First-principles data

| compound | space group | theory | surface energy [J/m²] |
|---|---|---|---|
| Zr₂Pd₉Hg(001) slab | P4/mmm | DFT-r2SCAN | 1.20 |